We ran DD-RSH-CAM on BN (P6₃/mmc) and found that its theoretical E_g^dir − E_g (DD-RSH-CAM) is 0.55 eV.
When RbCdSb (P6₃/mmc) is calculated with DD-RSH-CAM with spin-orbit coupling, the theoretical E_g^dir − E_g (DD-RSH-CAM) is 0.00 eV.
When Ba₂ZnP₂ (Ibam) is calculated with DD-RSH-CAM with spin-orbit coupling, the theoretical E_g^dir − E_g (DD-RSH-CAM) is 0.14 eV.
We ran DD-RSH-CAM on Mg(N3)2 (P2/m) and found that its theoretical E_g^dir − E_g (DD-RSH-CAM) is 0.62 eV.
We ran DD-RSH-CAM with spin-orbit coupling on Mg3SbBr3 (Pm-3m) and found that its theoretical E_g^dir − E_g (DD-RSH-CAM) is 0.06 eV.
We ran DD-RSH-CAM with spin-orbit coupling on Rb₂Se₃ (Cmc2₁) and found that its theoretical E_g^dir − E_g (DD-RSH-CAM) is 0.09 eV.
When CsK₂P (Fm-3m) is calculated with DD-RSH-CAM with spin-orbit coupling, the theoretical E_g^dir − E_g (DD-RSH-CAM) is 0.00 eV.
We ran DD-RSH-CAM with spin-orbit coupling on Lu₃GaO₆ (Cmc2₁) and found that its theoretical E_g^dir − E_g (DD-RSH-CAM) is 0.09 eV.
When plumboselite (Pb₃O₂(SeO₃)) is calculated with DD-RSH-CAM with spin-orbit coupling, the theoretical E_g^dir − E_g (DD-RSH-CAM) is 0.00 eV.
We ran DD-RSH-CAM with spin-orbit coupling on Ba2TiSnO6 (Fm-3m) and found that its theoretical E_g^dir − E_g (DD-RSH-CAM) is 0.06 eV.
When NaGe₃P₃ (Pmc2₁) is calculated with DD-RSH-CAM with spin-orbit coupling, the theoretical E_g^dir − E_g (DD-RSH-CAM) is 0.26 eV.
When RbAgSe (P6₃/mmc) is calculated with DD-RSH-CAM with spin-orbit coupling, the theoretical E_g^dir − E_g (DD-RSH-CAM) is 0.00 eV.